compound	case	theory	remark	infrared intensity (per cell, field normal to the surface) [km/mol]
clean Si(001)-2×1	band of the rock of PH2 bonded to Si (one mode per cell) at the reacting site after the step PH3(g) → PH2* + H* (at the two atoms of one dimer (bare Si and bare Ge)), 2.4 nm² cell	DFT-PBEsol	not checked against measurements; the product may have lower forms	2.7
β-Si3N4(0001) with 6.0 NH2 and 6.0 NH per nm²	band of the N-H stretch of hydrogen-bonded NH bonded to Hf and Si (one mode per cell) at the reacting site after the step N-H* + HfCp(NMe2)3 → N-Hf(C5H5)(NMe2)2* + HNMe2, 1.5 nm² cell	rev-vdW-DF2	not checked against measurements; the product may have lower forms	46
hydroxylated α-cristobalite SiO₂(101) (single silanols, 4.9 OH/nm²)	band of the Si-O stretch of OH bonded to Hf and Si (mixed with the motion of the slab's own bonds; one mode per cell) at the reacting site after the step O-HfCl3* + N2H4 → O-HfCl2(NHNH2)* + HCl (earlier: HfCl4 binds at O-H and loses Cl as HCl), 1.6 nm² per periodic cell	r2SCAN+rVV10	not checked against measurements; the product may have lower forms	53
hydroxylated monoclinic HfO₂(-111) slab carrying 2.3 bridging and 2.3 terminal OH groups per square nanometer	band of the bend of OH bonded to two Hf (the highest in wavenumber of 3 such; one mode per cell) at the reacting site after the step O-H* + MoO2Cl2 → O-MoO2Cl* + HCl, 1.3 nm² per periodic cell	r2SCAN+rVV10	not checked against measurements; the product may have lower forms	1.2